Simulation summary

compound  space group  system  theory  remark  result
YNi₃Si₂  P6/mmm, No. 191  in the YRh₃Si₂ lattice  GGA-PBEsol  -  DOS within ~0.2 eV of EF 0.754 states/eV per atom; maximum local spin moment 0.000 Bohr magnetons
Mo₅Ru₃Ni₂  Cm, No. 8  under 7.5 GPa pressure  r2SCAN+rVV10  -  DOS within ~0.2 eV of EF 0.866 states/eV per atom
Cu₄Fe₃Ni  P4̄m2, No. 115  -  OFR2  -  DOS within ~0.2 eV of EF 0.579 states/eV per atom; spin polarization P close to the Fermi level -43.86 %; maximum local spin moment 2.720 Bohr magnetons
PtPd₂Au  P4/mmm, No. 123  +1% (001) biaxial strain  rMS-RPBEl  -  DOS within ~0.2 eV of EF 1.423 states/eV per atom; ⟨vF⟩ 2.807 10⁵ m/s; ⟨σ∥⟩ (tension positive) 1.222 GPa
Ti₈Ir  I4/mmm, No. 139  under 12 GPa pressure  GGA-PBEsol  -  DOS within ~0.2 eV of EF 1.556 states/eV per atom
Pt₆InGe  Fmmm, No. 69  -  LAK  -  DOS within ~0.2 eV of EF 0.517 states/eV per atom
Ca₆Sc₂O  Fm3̄m, No. 225  -  r2SCAN+D3(BJ)-ATM  -  DOS within ~0.2 eV of EF 1.422 states/eV per atom
Sr₃RuO₆  C2/m, No. 12  [100] axis strained uniaxially by -0.5%  r2SCAN meta-GGA  -  DOS within ~0.2 eV of EF 0.439 states/eV per atom; spin polarization P close to the Fermi level 100 %; maximum local spin moment 1.442 Bohr magnetons; energy relative to the unstrained structure 0.184 meV/atom; longitudinal stress in uniaxial tension (+) or compression (−) -0.717 GPa
Y3PdZn2  P4/mmm  +2.4% uniaxial strain along [001], other dimensions held  GGA-PBEsol  -  DOS within ~0.2 eV of EF 0.717 states/eV per atom; energy relative to the unstrained structure 3.282 meV/atom; longitudinal stress in uniaxial tension (+) or compression (−) 2.529 GPa
NbVN  P4/nmm, No. 129  -  HSE06 hybrid DFT  -  DOS within ~0.2 eV of EF 0.298 states/eV per atom; isotropic shear modulus μ (Hill approximation) 147.0 GPa; VRH-averaged elastic modulus E 378.4 GPa; elastic stiffness c12 201.9 GPa; elastic stiffness c13 205.1 GPa; elastic stiffness c33 439.9 GPa
NiAs-type AlAs  P63/mmc  +2% uniaxial strain along [0001]  LDA+SOC  -  DOS within ~0.2 eV of EF 0.230 states/eV per atom; ⟨vF⟩ 6.071 10⁵ m/s
CoPt₇  Fm3̄m, No. 225  +2% (001) biaxial strain  GGA-PBEsol  doubtful  DOS within ~0.2 eV of EF 1.488 states/eV per atom